First-principles data

formula, system, theory, remark, Si 2p BE shift (reference: mean peak position inside defect-free 4H-SiC) [eV]
nitrided SiO2 film on a 4H-SiC(11-20) substrate, Si atom (bonded to 1 H at 1.79 Å and 3 C at 1.83 to 1.86 Å; bonded to the added H; 3.9 Å into the 4H-SiC from the interface) at interstitial H (charge +1; 3.3 Å into the 4H-SiC from the interface) in a stack, HSE06 ΔSCF, atoms' shifts narrowly missed their lab check; one small model of the interface; the frozen core made Si's shifts 12% too large in test molecules, 1.20